- fcc Cu Σ11 (332)[1-10] symmetric tilt GB with N at the boundary, areal solute density 0.83 atoms/nm²: PBEsol (remark: the same calculation in r2SCAN missed its lab check) min. E_seg, E(most stable segregation site) − E(most stable site in bulk Cu) -0.75 eV